Crystal & Symmetry & System & Method & Remark & Result \\
\hline
V_O containing one H in amorphous In_1Ga_2Zn_1O_x & - & averaged over 7 sites coordinated by 1 In and 2 Ga, E_F at the CBM, referenced to ½O₂ and ½H₂ & HSE & a learned potential made the glass; not checked against measurements; some of its traps are shallow in r2SCAN, and may ionise in a larger cell & E^f (q = -1) 4.33 eV \\
gas-phase dissociation PMe2(NEt2) → PMe(NEt2) + CH3 & - & - & r2SCAN-D4//ωB97X-D3(BJ) & not checked against measurements & bond dissociation energy at 0 K 2.63 eV \\
Ba₂Cu₃P₄ & Ibam, No. 72 & DFT-r2SCAN optimised structure, c_0 < a_0 < b_0 & r2SCAN + spin-orbit coupling & - & Sharvin conductance per unit area through the (001) plane 0.251 ×10¹⁵ S/m²; Sharvin conductance per unit area through the (100) plane 0.275 ×10¹⁵ S/m²; Sharvin conductance per unit area through the (010) plane 0.216 ×10¹⁵ S/m²; Sharvin conductance per unit area through the (110) plane 0.266 ×10¹⁵ S/m²; Sharvin conductance per unit area through the (101) plane 0.276 ×10¹⁵ S/m²; Sharvin conductance per unit area through the (011) plane 0.238 ×10¹⁵ S/m² \\
molecular N₂ trapped interstitially in an amorphous In/Ga/Zn oxide, In:Ga:Zn = 1:1:4 & - & at a void-edge site hosting molecular N₂ at q = 0, neither N coordinated to a metal, E_F = E_C, N₂ gas reference & HSE & a learned potential made the glass; not checked against measurements; without dispersion; one site in one model & E^f (q = 0) 0.67 eV \\
bare anatase TiO2(101) & - & ordered monolayer of the carboxylic acid C12H24O2 (R-COOH → RCOO* + H*, R = undecyl, H* on a surface anion), 3.45 molecules per nm², 2 per cell & rev-vdW-DF2 & - & count of tail torsion angles in the gauche state 0 per cell; average number of bonds to the surface 1.5 per molecule; average adsorbate–substrate bond length d(O–Ti) 2.04 Å \\
gas-phase dissociative ionization e⁻ + AlCl(NMe2)2 → AlCl(NMe2) + NMe2⁺ + 2 e⁻ & - & - & PBE0-D3(BJ)//ωB97X-D3(BJ) & not checked against measurements; a ground state's spin is unsure; the ion is taken intact, though it has a lower isomer & thermodynamic threshold (T = 0 K) 12.35 eV \\
amorphous InGaZnO4 of low density (5.24 g/cm³) & - & Zn atom (bonded to 4 O; 3.32 Å from the defect) at an O vacancy holding one H (charge +1; as H on metal; the missing O was bonded to 2 Ga and 2 Zn; nearest metals Ga at 1.8 Å, Ga at 1.9 Å, Zn at 2.6 Å, Zn at 3.3 Å and Zn at 3.6 Å) & LAK on r2SCAN geometries & such values missed their lab check; a learned potential made the glass; the sign means little, as η is near 1 & nuclear quadrupole coupling constant C_Q of ⁶⁷Zn 39.0 MHz \\
Cu_Si in NbSi₂(101̄2) (Si-terminated, top-plane site) & - & - & rev-vdW-DF2 & metastable, as the impurity lies lower away from the site & height of Cu relative to the top atomic plane of the clean surface 0.07 Å; distance of Cu from the ideal lattice position 0.15 Å; d_min(Cu–Si) 2.55 Å; d_min(Cu–Nb) 2.64 Å; q_Bader(Cu) -0.31 e; maximum displacement of the host atoms 0.09 Å \\
gas-phase reaction GaF3 + H2O → GaF2(OH) + HF & - & - & ωB97M(2)//PBE0-D3(BJ) & not checked against measurements & reaction enthalpy ΔH_r at T = 298 K 13.6 kJ mol⁻¹ \\
gas-phase DEA reaction SnFI₂ + e⁻ → SnFI + I⁻ & - & - & PBE0-D3(BJ)//ωB97X-D3(BJ) & not checked against measurements & thermodynamic threshold (T = 0 K) -2.01 eV \\
AlSb & - & silicon substitutional on antimony, defects of charge -1, ignoring scattering from mobile carriers & PBEsol (partly with r2SCAN force constants) + T-matrix and Boltzmann transport & the same calculation in r2SCAN missed its lab check on dopants that give free carriers; the defect's scattering is probably a little low & lattice thermal conductivity κ_L (300 K, 1e17 defects/cm³) 40.7 W m⁻¹ K⁻¹; phononic thermal conductivity at 300 K with 1 × 10¹⁸ defects per cubic centimeter 40.3 W m⁻¹ K⁻¹; phonon contribution to the thermal conductivity at 300 K with 1 × 10¹⁹ defects per cm³ 37.6 W m⁻¹ K⁻¹; lattice thermal conductivity at 300 K for a defect concentration of 1 × 10²⁰ cm⁻³ 26.6 W m⁻¹ K⁻¹; κ_lat(300 K) at a defect concentration of 1×10²¹ cm⁻³ 11.2 W m⁻¹ K⁻¹ \\
GaN(10-10), with one NH2 on each top Ga and one H on each top N & - & etch step *Ga + *NH2 + HBr(g) → *Ga-Br + NH3(g) (HBr turning NH2 into NH3), 0.99 nm² cell & RPBE//r2SCAN+rVV10 & not checked against measurements & energy of the separated products relative to the separated reactants -0.94 eV; energy of the separated products relative to the separated reactants for the best site found -1.09 eV \\
rearranged form of bare monoclinic HfO2(001), after replacing 11.4 O per nm² by S & - & reaction O(surface) + H2S(g) → S(surface) + H2O(g), simulation cell with a 1.05 nm² cross-section parallel to the surface & rev-vdW-DF2//r2SCAN+rVV10 & not checked against measurements; a rebuilt layer, which a real surface needn't reach & cumulative average reaction energy up to this coverage, starting from zero 0.37 eV; mean energy change of the reaction on going from 8.5 nm⁻² to this coverage 0.75 eV \\
AlCl₂F(a) → AlClF(a) + Cl(a) on RhAl(110)-Al/Rh & - & - & r2SCAN+rVV10//rev-vdW-DF2 & this method puts whole depositions too far uphill & reaction energy relative to isolated adsorbed species, without coadsorbate interactions -0.13 eV \\
Ta3N5 & Cmcm & interstitial Mg & DD-RSH-CAM & a further charge may be stable; a lower state may be missing; this method missed its lab check & max. stable charge state q 2 e; lowest value of q among the stable charge states 0.00 e \\
gas-phase ion-pair formation e⁻ + InMe(OMe) → In(OMe)⁺ + CH3⁻ + e⁻ & - & - & PBE0-D3(BJ)//ωB97X-D3(BJ) & not checked against measurements & thermodynamic threshold (T = 0 K) 8.91 eV \\
additional ruthenium atom in an amorphous SiBCN matrix containing 8% hydrogen & - & most stable site in each amorphous cell, cell-averaged & r2SCAN+rVV10 on r2SCAN geometries & not checked against measurements; the glass is a bond-switching model; the guest binds to a flaw of the glass in some cells; charge or spin leaves the guest in some cells; inside a band & transition level (3+/4+) above E_v -1.14 eV; triple donor level (2+/3+) above E_v -0.14 eV \\
single Cu adatom on β-Si3N4(0001) with 6.0 Si-H and 6.0 NH per nm² & - & no reaction with the surface & HSE06+D3(BJ)//r2SCAN+rVV10 & the same calculation in r2SCAN+rVV10 missed its lab check & energy required to remove the adatom from the surface to vacuum as a free atom 0.60 eV \\
reaction Ru(CH2CHCHCH2)(PhEt)(g) + 11/3 O3(g) → Ru(s) + PhEt(g) + 4 CO2(g) + 3 H2O(g) & - & PhEt: ethylbenzene & rev-vdW-DF2 & this method missed its lab check, putting depositions too far uphill & ΔE_rxn (electronic) -29.14 eV; reaction Gibbs energy at 200 °C with all gaseous species at partial pressures of 1 bar -31.29 eV; reaction Gibbs energy at 300 °C with all gaseous species at partial pressures of 1 bar -31.77 eV; reaction Gibbs energy at 400 °C with all gaseous species at partial pressures of 1 bar -32.25 eV \\
Ni migration along the Σ5 (210)[001] symmetric tilt grain boundary in fcc Cu & - & - & r²SCAN & this method missed its lab check & segregation energy, E_seg, with respect to the most stable bulk site in Cu (negative for attraction) 0.00 eV \\
Mo_2 cluster on α-Al₂O₃(0001) hydroxylated with 15.3 bridging OH per nm² & - & most stable configuration found, no reaction with the surface & GGA-PBEsol & the same calculation in r2SCAN+rVV10 missed its lab check; rests on an intact structure that is metastable against reacting with the surface & binding energy per atom relative to isolated adatoms (positive = bound) 2.49 eV; energy cost of splitting off one atom as an isolated adatom 4.98 eV \\
otherwise H-covered Si0.5Ge0.5(001)-2×1, strained to the lattice of Si (−2.0%) & - & reaction Cl* + H* → HCl(g) (recombinative desorption) at the two atoms of one dimer (Ge-Cl and Ge-H), 2.36 nm² cell & transition-state theory on r2SCAN+rVV10 & this method missed its lab check on barriers; one random arrangement of the alloy; the products lie above the transition state & log k (base 10, s⁻¹), 400 °C -0.1; log k (base 10, s⁻¹), 600 °C 2.9; log k (base 10, s⁻¹), 800 °C 4.9; log k (base 10, s⁻¹), 1000 °C 6.2 \\
amorphous multicomponent oxide with In, Ga and Zn cations in a mole ratio of 5:1:6 & - & O atom (bonded to 1 Ga and 3 Zn; 2.76 Å from the defect) at an O vacancy holding one H (charge -1; as H on metal; the missing O was bonded to 1 In, 1 Ga and 1 Zn; nearest metals Ga at 1.6 Å, In at 2.2 Å, Zn at 2.9 Å, In at 3.3 Å and In at 3.5 Å) & r²SCAN & such values missed their lab check; a learned potential made the glass; it may ionize in a larger cell; metals trap two of the electrons, and in HSE06 such forms are almost never as stable as charge +1 & ¹⁷O quadrupole coupling constant (C_Q) 3.73 MHz; quadrupole asymmetry parameter η 0.37 \\
HfO₂/SiO₂/Si(110) & - & Si dangling bond (backed by three Si, a centre of the Pb family) near the interface, 0.7 Å into the Si from interface 1, the upper (110) face of Si against SiO2, total charge 0, reaction: Si• + H2 → Si-H + H & r2SCAN+rVV10 & one path at one site in one model; the same calculation in HSE06 missed its lab check & initial-state energy relative to the isolated neutral dangling bond and gas-phase H₂ 0.06 eV; reaction energy referenced to isolated reactants, with the products fully separated 1.22 eV \\